Q: What does r2SCAN give for the La-Au-In compound LaAuIn (#62)?
A: The cell length a is 7.721 angstrom, the b is 4.827 angstrom, the lattice parameter c is 8.254 angstrom, the mass density is 9.732 g/cm3, the average nearest-neighbor distance ⟨dNN⟩ is 2.945 angstrom and the minimum atomic pair distance r_min is 2.805 angstrom.

Task: estimate the SevenNet-0 (machine-learned potential) result for Ni2HfGe2 (I4/mmm).
Answer: B0 161 GPa

Task: estimate the SevenNet-l3i5 (machine-learned potential) result for the (111) face of Cu-Sn compound Cu₃Sn (#221) (thickness t = 8.8 Å).
Answer: γ_surf 0.70 J m⁻²

Q: What does TASK give for H₂P₂ZrO₆ (#147) (remark: doubtful)?
A: The effective mass of electrons is 1.53 m0.

Task: estimate the PBEsol result for Sn substituting for As in SrZrAs2O8 (C2/m) (1 in 6).
Answer: cell length a 8.641 angstrom, b 5.672 angstrom, lattice parameter c 7.441 angstrom, ⟨d⟩ from the doped site to its 4 NNs 1.952 angstrom and relative change in volume per atom 1.515 %

Task: estimate the PBEsol result for the (110) surface of Ti2CrRh (P4/mmm) (4.2 Å film).
Answer: computed E_gap 0.00 eV

Q: What does HSE06 give for the (10-10) face of Rh-Ni compound Rh₇Ni₂ (#162) (thickness t = 7.9 Å)?
A: The magnetization M is 1.28 μB/atom.

Q: What does r2SCAN+rVV10 give for TiCu9In2 (C2/m)?
A: The density of electronic states g(E) within roughly 0.4 eV on either side of the Fermi level is 0.501 states/eV per atom.

Task: estimate the PET-MAD-S 1.6 (machine-learned potential) result for GeScGaTe₄ (#82).
Answer: ΔEf -0.48 eV per atom

Task: estimate the HSE06 result for the K₂VCl₃F(010) surface (#71) (thickness t = 7.3 Å) (remark: not the ground state).
Answer: average nearest-neighbor distance ⟨dNN⟩ 2.559 angstrom, distance between the top and bottom atomic planes of the slab 5.111 angstrom and minimum atomic pair distance r_min 2.080 angstrom

When bulk CdO (Fm-3m) is measured, the optical gap is 2.5 eV (direct).
Task: estimate the HSE06 result for the (11-20) face of CdO (cadmium(II) oxide) (#194) (thickness t = 9.6 Å).
Answer: computed E_gap 1.41 eV

Task: estimate the PBEsol result for a neutral As vacancy (5-fold site) in lanthanum iridium indium arsenide (La₂Ir₄InAs₃) (#115) (supercell size: 30 atoms).
Answer: density of electronic states g(E) within roughly 0.4 eV on either side of the Fermi level 0.463 states/eV per atom